DFT results

At the r2SCAN with HSE06 band edges level, Nb3Hf/a-SiO2 (remark: a learned potential made the glass; doubtful) shows a hole barrier height of 5.45 eV. At the r2SCAN with HSE06 band edges level, In/a-SiO2 (remark: a learned potential made the glass; doubtful) shows a hole barrier height of 5.39 eV.